{"compound": "FrAg4Br5", "space_group": "Immm, #71", "method": "PBEsol", "calculated Eg^dir [eV]": 0.512}
{"compound": "HfRhIrSn", "space_group": "F-43m, #216", "method": "PBEsol+DMFT", "calculated VBM–CBM gap [eV]": 0.00}
{"compound": "Zr2SnS2Se4", "space_group": "P3m1", "method": "HSE06+D3(BJ)", "calculated Eg^dir [eV]": 1.586, "harmonic average of the effective mass of holes over crystal directions [m_e]": 0.279}
{"compound": "BeTe", "space_group": "F-43m", "method": "PBEsol", "ω_max(Γ) of the simulation cell [cm-1]": 542.0}